harmonic transition-state theory on RPBE//rev-vdW-DF2 run on (CH3)2NNH2* dissociation to CH3N(CH2)NH2* + H* on CO/Ir(111) with 7.8 CO species/nm², 1.03 nm² of surface per periodic cell (remark: the layer rearranges into a higher form than its reference, and a lower one may exist; may be too fast, as any rise to the separated fragments isn't counted; the reactant is unbound in this method, so this means little) finished: log10 of the forward rate constant in s⁻¹ (200 °C) = 0.2, log10 of the forward rate constant in s⁻¹ (300 °C) = 2.5, log10 of the forward rate constant in s⁻¹ (400 °C) = 4.0
harmonic transition-state theory on RPBE//rev-vdW-DF2 run on the reaction CH3CH2OH* → CH3CHOH* + H* on Rh(111) precovered with 1.3 hfac per nm², 1.57 nm² cell, hfac: hexafluoroacetylacetonate finished: log10 of the forward rate constant in s⁻¹ (200 °C) = 5.6, log10 of the forward rate constant in s⁻¹ (300 °C) = 6.8, log10 of the forward rate constant in s⁻¹ (400 °C) = 7.7, log10 of the backward rate constant in s⁻¹ (300 °C, per site at unit coverages) = 7.6
harmonic transition-state theory on rev-vdW-DF2 run on reaction Ru(CH2CHCHCH2)(PhEt)* → Ru(PhEt)* + CH2CHCHCH2* on Ru(0001), PhEt: ethylbenzene (remark: this method missed its lab check on barriers; a bond is so stretched that an adsorbate may be little more than its pieces; DFT didn't follow the whole path) finished: log10 of the forward rate constant in s⁻¹ (200 °C) = 5.8, log10 of the forward rate constant in s⁻¹ (300 °C) = 6.8, log10 of the forward rate constant in s⁻¹ (400 °C) = 7.5
harmonic transition-state theory on rev-vdW-DF2 run on reaction RuCl2* → RuCl* + Cl* on Ru/Si-terminated CsCl-type RuSi(110) precovered with 14.4 Si per nm², 0.97 nm² of surface per periodic cell (remark: this method missed its lab check on clean surfaces' barriers; the surface itself rearranges; an adsorbed state may be short-lived; the saddle has no imaginary mode on a rigid slab; a lower path, on which other bonds change too, may exist) finished: log10 of the forward rate constant in s⁻¹ (200 °C) = 7.5, log10 of the forward rate constant in s⁻¹ (300 °C) = 8.4, log10 of the forward rate constant in s⁻¹ (400 °C) = 9.0
harmonic transition-state theory on RPBE//rev-vdW-DF2 run on MoOCl3* → MoOCl2* + Cl* on Mo(110) already carrying 10.7 × 10¹⁴ Si adatoms/cm², 1.12 nm² of surface per periodic cell (remark: the surface itself rearranges; may be too fast, as any rise to the separated fragments isn't counted) finished: log10 of the forward rate constant in s⁻¹ (200 °C) = 13.0, log10 of the forward rate constant in s⁻¹ (300 °C) = 13.1, log10 of the forward rate constant in s⁻¹ (400 °C) = 13.1
harmonic transition-state theory on rev-vdW-DF2 run on reaction Co(EtCp)2* → Co(EtCp)* + (EtCp)* on Si-terminated CoSi2(111) precovered with 16.1 Si per nm², 1.49 nm² of surface per periodic cell (remark: this method missed its lab check on clean surfaces' barriers; DFT didn't follow the whole path; may be too fast, as any rise to the separated fragments isn't counted) finished: log10 of the forward rate constant in s⁻¹ (200 °C) = -4.8, log10 of the forward rate constant in s⁻¹ (300 °C) = -1.5, log10 of the forward rate constant in s⁻¹ (400 °C) = 0.9, log10 of the reaction probability per collision from the gas (300 °C) = -6.7
harmonic transition-state theory on rev-vdW-DF2 run on ligand dissociation Ru(CH3C(O)CHC(CH2)O)* → Ru* + CH3C(O)CHC(CH2)O* on the mixed Al/Ru-terminated (110) face of RuAl (remark: this method missed its lab check on barriers; the saddle has no imaginary mode on a rigid slab) finished: log10 of the forward rate constant in s⁻¹ (200 °C) = 5.6, log10 of the forward rate constant in s⁻¹ (300 °C) = 6.9, log10 of the forward rate constant in s⁻¹ (400 °C) = 7.9, log10 of the backward rate constant in s⁻¹ (300 °C, per site at unit coverages) = 9.3
harmonic transition-state theory on RPBE//rev-vdW-DF2 run on dissociation of adsorbed CH2CCH into adsorbed CHCCH and H on Mo/Si-terminated tetragonal MoSi2(110) finished: log10 of the forward rate constant in s⁻¹ (200 °C) = 4.9, log10 of the forward rate constant in s⁻¹ (300 °C) = 6.3, log10 of the forward rate constant in s⁻¹ (400 °C) = 7.3, log10 of the backward rate constant in s⁻¹ (300 °C, per site at unit coverages) = 7.9
harmonic transition-state theory on optB88-vdW//rev-vdW-DF2 run on reaction C2H2* → 2 CH* on Al/Cu-terminated θ-CuAl2(101) (remark: the same calculation in rev-vdW-DF2 missed its lab check on barriers; the saddle has no imaginary mode on a rigid slab) finished: log10 of the forward rate constant in s⁻¹ (200 °C) = -3.5, log10 of the forward rate constant in s⁻¹ (300 °C) = -0.6, log10 of the forward rate constant in s⁻¹ (400 °C) = 1.5, log10 of the backward rate constant in s⁻¹ (300 °C, per site at unit coverages) = 5.4, log10 of the reaction probability per collision from the gas (300 °C) = -0.5
harmonic transition-state theory on RPBE//rev-vdW-DF2 run on SiH3Cl* → SiH2Cl* + H* on Si-terminated C54-TiSi2(111) with preadsorbed CH3 at 10.3 nm⁻², 1.36 nm² of surface per periodic cell (remark: the surface itself rearranges; the layer rearranges into a lower form than its reference; the layer has a lower arrangement that the search missed; counts from the reactant's rearranged layer; the top may be too high, as its layer is in a higher form than the reactant's; may include a further rebuilding of the surface; the barrier may be too low, as DFT didn't follow the whole path; the reactant is unbound in this method, so this means little) finished: log10 of the forward rate constant in s⁻¹ (200 °C) = -21.6, log10 of the forward rate constant in s⁻¹ (300 °C) = -16.0, log10 of the forward rate constant in s⁻¹ (400 °C) = -12.1
harmonic transition-state theory on r2SCAN+rVV10//rev-vdW-DF2 run on the reaction Hf(CH3O)(MeCp)2(NH2)* → Hf(MeCp)2(NH2)* + CH3O* on Hf/N-terminated HfN(100) (remark: the same calculation in rev-vdW-DF2 missed its lab check on barriers) finished: log10 of the forward rate constant in s⁻¹ (200 °C) = -1.1, log10 of the forward rate constant in s⁻¹ (300 °C) = 1.3, log10 of the forward rate constant in s⁻¹ (400 °C) = 2.9, log10 of the backward rate constant in s⁻¹ (300 °C, per site at unit coverages) = 3.2
harmonic transition-state theory on optB88-vdW//rev-vdW-DF2 run on CH3CH(CH3)NCHCHNC(CH2)CH3(ads) → CH3CH(CH3)NCH(ads) + CH3C(CH2)NCH(ads) on NiSi(010) (Ni–Si termination, axis order b < a < c) (remark: the same calculation in rev-vdW-DF2 missed its lab check on barriers; the saddle has no imaginary mode on a rigid slab) finished: log10 of the forward rate constant in s⁻¹ (200 °C) = -0.6, log10 of the forward rate constant in s⁻¹ (300 °C) = 1.8, log10 of the forward rate constant in s⁻¹ (400 °C) = 3.5, log10 of the backward rate constant in s⁻¹ (300 °C, per site at unit coverages) = 0.2, log10 of the reaction probability per collision from the gas (300 °C) = 0.0
harmonic transition-state theory on RPBE//rev-vdW-DF2 run on elementary step CH3N(CH3)CH2CH2* + * → N(CH3)2* + C2H4* on Al-terminated Ni2Al3(10-11) finished: log10 of the forward rate constant in s⁻¹ (200 °C) = 3.4, log10 of the forward rate constant in s⁻¹ (300 °C) = 5.4, log10 of the forward rate constant in s⁻¹ (400 °C) = 6.8, log10 of the backward rate constant in s⁻¹ (300 °C, per site at unit coverages) = -5.4
harmonic transition-state theory on RPBE//rev-vdW-DF2 run on surface reaction HCO(a) → CH(a) + O(a) on the Si termination of HfSi(210) (unit cell axes b < c < a) finished: log10 of the forward rate constant in s⁻¹ (200 °C) = 4.3, log10 of the forward rate constant in s⁻¹ (300 °C) = 5.8, log10 of the forward rate constant in s⁻¹ (400 °C) = 6.9, log10 of the backward rate constant in s⁻¹ (300 °C, per site at unit coverages) = -6.8